Computed values

Crystal & Symmetry & Case & Theory & Remark & Result \\
\hline
Sn2NbTe2 & I4/mmm & - & r2SCAN+D3(BJ) & without LO-TO splitting & highest Γ-point phonon frequency 174 cm⁻¹ \\
Ca3BAsO3 & P63/mmc & - & HSE06 hybrid DFT & - & calculated direct band gap 3.059 eV \\
rock-salt ScS & Fm-3m & -0.75% uniaxial strain along [001] & SOGGA & - & D(E) averaged from about 0.2 eV below to about 0.2 eV above EF 0.488 states/eV per atom; mean magnitude of the group velocity on the Fermi surface 7.761 10⁵ m/s; strain-induced change in total energy 0.969 meV/atom; longitudinal stress in uniaxial tension (+) or compression (−) -2.283 GPa \\
Au2CaSnSe2Te2 & C2 & - & GGA-PBEsol & - & lowest zone-centre optic mode frequency (negative when imaginary) 27.10 cm⁻¹ \\
SrLa2AlN & P4/mmm & - & GGA-PBEsol & - & elastic tensor component C33 107.2 GPa; elastic tensor component C44 34.71 GPa; Drude plasma energy ħω_p averaged over directions 2.668 eV; ab-plane unscreened plasma frequency 2.657 eV; c-axis Drude plasma frequency 2.690 eV; directionally averaged resistivity–mean free path product 24.00 10⁻¹⁶ Ω m² \\
BeZnSe2 & P-4m2 & +1% uniaxial strain along [001] & mBJ & - & calculated Eg 3.63 eV \\
Mg3Cu2 & P-3m1 & on the lattice of Mg3Zn2 & GGA-PBEsol & - & calculated Eg 0.00 eV \\
NbPt & P4/mmm & - & GGA-PBEsol & - & bulk modulus B 257 GPa \\
InAl5N4As2 & R3 & - & r2SCAN meta-GGA & - & lattice parameter a 6.016 Å; unit-cell edge length c 18.11 Å; mass density 3.997 g/cc; mean distance to the closest neighbouring atom 1.981 Å \\
MnWO4 & P-1 & - & HISS & not the ground state & magnetic moment per atom 0.83 μ_B/atom \\
ordered Ga0.2Al0.8As0.8Sb0.2 & I-4m2 & - & r2SCAN meta-GGA & - & lattice parameter a 4.086 Å; unit-cell edge length c 28.86 Å; mass density 4.129 g/cc; mean distance to the closest neighbouring atom 2.487 Å \\
AuCu2In & P4/mmm & - & r2SCAN meta-GGA & doubtful & mean magnitude of the group velocity on the Fermi surface 11.79 10⁵ m/s \\